Simulation summary

LiBeBi [Pnma] was studied in r2SCAN+rVV10, where its ω_max(Γ) without LO-TO splitting equals 418 cm⁻¹.
Li3ClF6 [Cm] was studied in hybrid DFT (HSE06), where its theoretical min. direct gap equals 5.87 eV and its theoretical density equals 2.46 g/cm3.
Within DFT (PBEsol), BaRh2B2 [I4/mmm] (wavelength: 633, thickness: 10) is found to have a b* of 1, a CIELAB chroma of 2, a flat-surface solar absorptance of 57 %, a luminous transmittance in daylight (10 nm film) of 36 %, a hyperbolic bandwidth of 0.00 eV and a variation of reflectance R with polarisation at 633 nm of 11 points.
Cs3Pb2I2Cl5 [I4/mmm] was studied in r2SCAN+rVV10, where its theoretical density equals 4.37 g/cm3, its ΔE vs. competing phases equals 7 meV atom⁻¹ and its E_coh per atom equals 3.24 eV atom⁻¹.
Within HSE06+D3, Li2ZrP2 [P-3m1] is found to have a formation energy from the elements of -1.1 eV atom⁻¹.
Zr5Al3 [P6_3/mcm] was studied in r2SCAN+rVV10, where its atomic volume equals 21 Å3/atom.
BiCdO2I [Cmcm] was studied in hybrid DFT (HSE06), where its net magnetization equals 0.0 Bohr magnetons per atom.
Zr3Ta2Al3B [P63/mcm] was studied in a learned potential, quasi-harmonic to first order, on a structure that the potential relaxed and DFT didn't, where its coefficient of linear thermal expansion parallel to c at 300 K (machine learning force field) equals 6.7 ppm/K.